Relaxed structures from a DFT study of the gas-phase addition Mo((CH3)3CN)2Cl2 + SiH2Cl2 → Mo(SiH2ClNC(CH3)3)((CH3)3CN)Cl3

They can include metastable forms and fragments. Learned potentials proposed many of the starting structures.

A free molecule (8 C, 4 Cl, 20 H, 1 Mo, 2 N and 1 Si atoms, singlet), relaxed in ωB97X-D3(BJ):
36
pbc="F F F"
Mo -0.215 1.039 0.271
C 0.88 -1.905 2.784
H -0.195 -2.136 2.802
H 1.327 -2.251 3.728
H 1.351 -2.452 1.955
C 1.108 -0.397 2.644
C 2.597 -0.056 2.516
H 3.042 -0.576 1.656
H 3.119 -0.368 3.433
H 2.735 1.026 2.375
C 0.44 0.383 3.782
H 0.583 1.464 3.644
H 0.885 0.083 4.743
H -0.641 0.177 3.81
N 0.477 0.046 1.409
C -0.061 0.272 -3.582
H 0.888 0.764 -3.322
H 0.136 -0.793 -3.776
H -0.448 0.716 -4.512
C -1.08 0.457 -2.453
C -2.4 -0.269 -2.733
H -2.884 0.168 -3.62
H -2.239 -1.339 -2.931
H -3.08 -0.164 -1.874
C -1.361 1.953 -2.247
H -1.811 2.368 -3.161
H -0.439 2.524 -2.057
H -2.083 2.125 -1.433
N -0.488 -0.105 -1.204
Si -0.008 -1.775 -1.054
H -0.43 -2.54 -2.243
H -0.576 -2.344 0.177
Cl 2.032 -1.921 -0.966
Cl -0.479 3.187 1.126
Cl 1.784 1.884 -0.635
Cl -2.466 0.755 0.95
